Simulation summary

AsGa₄P₃ (R3̄m, #166) was studied in r²SCAN, where its computed largest E_g near the Fermi energy equals 0.782 eV and its computed energy gap between occupied and unoccupied states equals 0.782 eV. Experiment gives GaP0.75As0.25 (alloy, F-43m) a band gap of 2.12 eV (300 K, indirect, single-crystal epitaxial film, optical measurement).
Neutral V_Sb in Sb₂SrZn₂ (P3̄m1, #164) (30-site supercell, all Δμ = 0 relative to the elemental phases) was studied in r²SCAN (remark: doubtful: it includes the strain energy of another functional's geometry), where its energy of formation equals 2.47 eV.
Within HSE06@PBE, Ge₃N₈Si₃ (Pm, #6) is found to have a computed bandgap energy of 4.81 eV.
Within MACE-MPA-0 (machine-learned potential), the (100) surface of CoNiGeSi (P21) (4.5 Å film) is found to have a surface energy per unit area of 1.03 J/m2.